Formula  System  Functional  Remark  Result
CN-covered Al-terminated NiAl(100)  periodic surface cell of 1.0 square nanometres  RPBE//rev-vdW-DF2  not checked against measurements  mean formation energy per adsorbate at 1.0 per nm², referenced to CH4(g), NH3(g) and H2(g) 2.19 eV; mean formation energy per adsorbate at 3.0 per nm², referenced to CH4(g), NH3(g) and H2(g) 2.31 eV; mean formation energy per adsorbate at 4.0 per nm², referenced to CH4(g), NH3(g) and H2(g) 2.28 eV; mean formation energy per adsorbate at 6.0 per nm², referenced to CH4(g), NH3(g) and H2(g) 2.35 eV; mean formation energy per adsorbate at 7.0 per nm², referenced to CH4(g), NH3(g) and H2(g) 2.39 eV; mean formation energy per adsorbate at 8.0 per nm², referenced to CH4(g), NH3(g) and H2(g) 2.51 eV
CH3C on Rh(100)  periodic surface cell of 1.16 square nanometres  optB88-vdW//rev-vdW-DF2  a forced packing, past saturation  average formation energy per adsorbate with respect to CH4 and H2 gases, 11.2 adsorbates/nm² 1.85 eV; average formation energy per adsorbate with respect to CH4 and H2 gases, 12.0 adsorbates/nm² 2.21 eV